Calculated properties

| compound | system | method | remark | result |
|---|---|---|---|---|
| hydroxylated monoclinic ZrO2(-111), with 4.5 bridging OH per nm² | Zr atom (in C2H6NZr; bonded to N, and to 4 O of the surface) of the adsorbed product of the step O-H* + (O)2Zr(NMe2)2* → (O)3Zr(NMe2)* + HNMe2 (earlier: Zr(NMe2)4 binds at O-H and loses NMe2 as HNMe2, then the grafted group loses NMe2 as HNMe2 to another O-H), coverage 0.75 per nm² | PBEsol ΔSCF on r²SCAN+rVV10 geometries | not checked against measurements; the product may have lower forms; less sure for a transition metal in a compound | core-level Zr 3d5/2 binding-energy shift relative to Zr bonded to 4 N in gaseous Zr(NMe2)4 -0.20 eV |
| hydroxylated β-Ga2O3(010), with 5.8 terminal OH and 5.8 bridging OH per nm² | Zr atom (in C6H18N3Zr; bonded to 3 N, and to 4 O of the surface) of the adsorbed product of the step O-H* + Zr(NMe2)4 → O-Zr(NMe2)3* + HNMe2, coverage 0.73 per nm² | r²SCAN ΔSCF on r²SCAN+rVV10 geometries | not checked against measurements; the product may have lower forms; less sure for a transition metal in a compound | core-level Zr 3d5/2 binding-energy shift relative to Zr bonded to 4 N in gaseous Zr(NMe2)4 0.44 eV; initial-state part of the Zr 3d5/2 shift (relative to Zr bonded to 4 N in gaseous Zr(NMe2)4) 1.23 eV; final-state (screening) part of the Zr 3d5/2 shift (relative to Zr bonded to 4 N in gaseous Zr(NMe2)4) -0.79 eV |
| hydroxylated (0001) surface of α-Al2O3 with a bridging OH density of 15.3 nm⁻² | Zr atom (in C9H24N3Zr; bonded to 3 N, and to 3 O of the surface) of the adsorbed product of the step O-H* + Zr(NEtMe)4 → O-Zr(NEtMe)3* + HNEtMe, adsorption density 0.73 nm⁻² | HSE06 ΔSCF on r²SCAN+rVV10 geometries | not checked against measurements; the product may have lower forms; less sure for a transition metal in a compound | core-level Zr 3d5/2 binding-energy shift (relative to Zr bonded to 4 N in gaseous Zr(NEtMe)4) -0.74 eV |
| (111) surface of TiN with a full NH overlayer where the next nitrogen layer would lie | Zr atom (in Cl3Zr; bonded to 3 Cl, and to 3 N of the surface) of the adsorbed product of the step N-H* + ZrCl4 → N-ZrCl3* + HCl, adsorption density 1.08 nm⁻² | RPBE ΔSCF on r²SCAN+rVV10 geometries | not checked against measurements; an idealized termination; the product may have lower forms; less sure for a transition metal in a compound | shift in Zr 3d5/2 core ionisation energy (binding energy plus adsorbate-free surface work function) relative to zirconium attached to 4 Cl in ZrCl4 gas -5.71 eV |
| bare Ge(100) in the p(2×2) buckled-dimer reconstruction | Zr atom (bonded to 3 N and 5 C) of intact adsorbed ZrCp(NMe2)3, adsorption density 0.78 nm⁻² | HSE06 ΔSCF on r²SCAN+rVV10 geometries | not checked against measurements; less sure, as electrons probably drifted into a level that the hole pulls down; less sure for a transition metal in a compound | Zr 3d5/2 core-level binding-energy shift relative to Zr bonded to 3 N and 5 C in gaseous ZrCp(NMe2)3 1.28 eV |
| α-cristobalite SiO2(101) surface with 4.9 single silanol groups per nm² | Zr atom (in a molecule with no bond to the surface; bonded to 3 N and 5 C) of intact adsorbed ZrCp(NMe2)3, adsorption density 0.61 nm⁻² | r²SCAN ΔSCF on r²SCAN+rVV10 geometries | not checked against measurements; at best metastable, as a reacted form is lower; less sure for a transition metal in a compound | Zr 3d5/2 core-level binding-energy shift relative to Zr bonded to 3 N and 5 C in gaseous ZrCp(NMe2)3 0.74 eV; initial-state part of the Zr 3d5/2 shift (relative to Zr bonded to 3 N and 5 C in gaseous ZrCp(NMe2)3) 1.27 eV; final-state (screening) part of the Zr 3d5/2 shift (relative to Zr bonded to 3 N and 5 C in gaseous ZrCp(NMe2)3) -0.53 eV |
| bare Al(111) slab | Zr atom (bonded to 4 N, and to 2 Al of the surface) of intact adsorbed Zr(NMe2)4, adsorption density 0.91 nm⁻² | PBEsol ΔSCF on r²SCAN+rVV10 geometries | not checked against measurements; less sure for a transition metal in a compound | core-level Zr 3d5/2 binding-energy shift (relative to Zr bonded to 4 N in gaseous Zr(NMe2)4, after adding the adsorbate-free surface's work function) -0.64 eV |